With r2SCAN, we obtain for a normal Si-Si bond close to the Si(110)/SiO₂ interface in model 2 (1.8 Å into the Si from interface 2, at a site bonded to 1 O + 3 Si, Fermi level at the VBM of Si) (remark: one site in one model; not checked against measurements) an energy to form charge state 0 from the neutral as-built site of 0.00 eV.